First-principles data

An O atom (bonded to 2 Ga and 1 Zn; 2.82 Å from the defect) at interstitial H (charge +1; as a hydroxyl; nearest metals Ga at 2.3 Å, Ga at 2.6 Å, In at 2.7 Å, Ga at 2.9 Å and Ga at 3.1 Å) in InGaZnO4 (amorphous, low density, 4.75 g/cm³) was studied in r2SCAN (remark: such values missed their lab check; a learned potential made the glass; includes a lasting rearrangement of the glass), where its ¹⁷O quadrupolar coupling constant C_Q equals 5.98 MHz and its asymmetry parameter η of the electric field gradient tensor equals 0.27.
Within r2SCAN, an O atom (bonded to 2 In, 1 Ga and 1 Zn; 2.72 Å from the defect) at an O vacancy holding one H (charge -1; as H on metal; the missing O was bonded to 2 In and 1 Ga; nearest metals In at 1.4 Å, In at 1.8 Å, Ga at 2.3 Å, Zn at 3.4 Å and Zn at 3.4 Å) in amorphous 1:3:2 indium-gallium-zinc oxide (remark: such values missed their lab check; a learned potential made the glass; metals trap two of the electrons, and in HSE06 such forms are almost never as stable as charge +1) is found to have a ¹⁷O quadrupolar coupling constant C_Q of -2.80 MHz and an asymmetry parameter η of the electric field gradient tensor of 0.52.